Within r2SCAN, yttrium oxytelluride (Y2O2Te) (I4/mmm, no. 139) (remark: doubtful: two programs disagree under PBEsol) is found to have a birefringence (n_e − n_o) of -0.299.